First-principles data

MACE-MPA-0 (machine-learned potential) run on IrCoSi4 [R-3m] (remark: without LO-TO splitting) finished: top optical phonon = 356 cm-1